Compound; Space group; Case; Method; Substitution energy [eV]
Al4ScY; F-43m; zirconium atom occupying a scandium lattice site (ZrSc), 1-in-8 replacement; PET-OMAD-S (machine-learned potential); -0.1